Calculated properties

With DFT (r2SCAN), we obtain for La3CuO5 (P21/m) a net magnetic moment μ of 0.0 μ_B/atom.